Within r²SCAN, a (1 0 1)-oriented tetragonal Zn₂OSe surface (#122) (top layer a half-occupied layer of Zn, then Se, from the bulk band edges) is found to have an ionization energy of 6.01 eV.
Within HSE, a (1 1 0)-oriented tetragonal Cu₂InAlTe₄ surface (#82) (top layer CuInTe₂, then Te, from the bulk band edges) is found to have an ionization energy of 5.26 eV.
a (1 1 1̄)-oriented monoclinic RbMnF₄·H₂O surface (#15) (top layer H, then Rb, from the bulk band edges) was studied in r2SCAN+U, where its ionization energy equals 5.49 eV.
Within r²SCAN, the (0 1 0) surface of orthorhombic magnesium diselenite (MgSe₂O₅) (#60) (top layer 2 O, then 2 Se and MgO₃, from the bulk band edges) is found to have an ionization energy of 6.57 eV.
Within HSE, a (0 0 1)-oriented triclinic KZn(HPO₄)(H₂PO₄)·H₂O surface (#2) (top layer H, then H₂O₂, from the bulk band edges) is found to have an ionization energy of 8.16 eV.
Within HSE, a (1 1 1̄)-oriented monoclinic MgNbF₆ surface (#12) (top layer a half-occupied layer of F, then F, from the bulk band edges) is found to have an ionization energy of 6.41 eV.
Within HSE, the (311) surface of VRuAs (F-43m) (ending in V over As, from the bulk band edges) is found to have an ionization energy of 5.14 eV.
Within HSE, the (110) surface of chalcopyrite InAlAs2 (I-42d) (ending in As over InAl, from the bulk band edges) is found to have an ionization energy of 5.53 eV.